First-principles data

Crystal  Space group  System  Method  Remark  ΔEf [eV]
Hf3TaSe8  P-3m1  neutral Ta-on-Hf antisite (site 1 of 2), 36-atom cell, from the pure elements  PET-OMAD-S (machine-learned potential)  doubtful: it includes the strain energy of another functional's geometry  1.8
Al2GaN2P  P1, #1  neutral Al vacancy (site 2 of 4), supercell size: 24 atoms, reference: pure elements  PET-OMat-S (machine-learned potential)  -  3.5